First-principles data

| crystal | case | method | remark | ¹⁷O C_Q [MHz] |
|---|---|---|---|---|
| InGaZnO₄ (amorphous, quench rate = 270 K/ps) | O atom (bonded to 1 Ga and 3 Zn; 3.58 Å from the defect) at interstitial H (charge +1; as a hydroxyl; nearest metals Zn at 2.6 Å, Ga at 2.7 Å, In at 2.7 Å, Zn at 2.7 Å and Zn at 2.8 Å) | HSE06 on r²SCAN geometries | such values missed their lab check; a learned potential made the glass | -4.33 |